DFT results

At the DFT-LDA level, a sheet of hexagonal InS (P-6m2, No. 187) (3 layers thick) shows an E_vac − E_CBM of 4.96 eV.